First-principles data

## Zn<sub>2</sub>SnO<sub>4</sub> (P<sub>4122</sub>) doped with Al on 3.12% of the Zn sites (7.7×10²⁰ cm⁻³), periodically repeated neutral dopants, site with 6 O neighbors, r2SCAN lattice constants of the pristine host, no SOC
TASK on r²SCAN geometries results
remark: the same calculation in HSE06 missed its lab check
m*<sub>opt</sub> ∥ c (undoped host, rigid bands, same n): 0.421 m_0
conductivity effective mass perpendicular to c (pristine host, rigid-band model, same electron density): 0.414 m_0